## zirconium aluminum nitride Zr2AlN (space group No. 194), ε_biax = +1% in the (0001) plane
PBE results
unit cell dimension a: 3.286 Å
unit-cell edge length c: 14.31 Å
mass density: 5.545 g/cm³
average nearest-neighbor distance ⟨dNN⟩: 2.458 Å
min. N–1NN distance: 2.280 Å
longest N bond length in the first coordination shell: 2.280 Å

## Al2Se2Te, isolated sheet
HSE06 results
calculated band gap: 0.00 eV

## Pt3ZrSi3Ge (space group No. 6)
PET-OMAD-S (machine-learned potential) results
mean atomic volume: 15.7 Å³ per atom

## Ta3Nb5C8 (space group P3m1), on the lattice of Ta3Nb5N8
r²SCAN results
electronic DOS in a window of about ±0.4 eV centered on the Fermi energy: 0.670 states/eV per atom

## ordered Ge0.5Si0.5O2 (space group No. 4), ε_biax = -1% in the (001) plane
HSE06@PBE results
calculated Eg (direct): 6.104 eV

## platinum iridium germanide PtIrGe (space group No. 216)
PBEsol results
formation enthalpy: -0.25 eV/atom

## InGa3As4 (space group Amm2), +1.5% biaxial strain in the (001) plane
GFN1-xTB (tight binding) results
softest optical mode frequency at q = 0 (negative if unstable): 24.27 1/cm

## Hg3S2Se (space group No. 119)
Stillinger-Weber (force field) results
B0: 62 GPa